Simulation summary

Cu6As2P3Br3 (space group R3), neutral missing As atom (v_As) (site 1 of 2), 28-atom supercell, elemental reference states / DFT (PBEsol) (remark: doubtful: it includes the strain energy of another functional's geometry) / ΔEf: 0.37 eV
AlGa3N4, atomically thin sheet / DFT (PBE) / CBM depth below vacuum: 2.87 eV
AuInSn (space group R-3m) / r2SCAN meta-GGA / formation energy: -0.19 eV atom⁻¹
Si3GeSn2 (space group Cm) / PET-OMAD-S (machine-learned potential) / formation energy: 0.09 eV atom⁻¹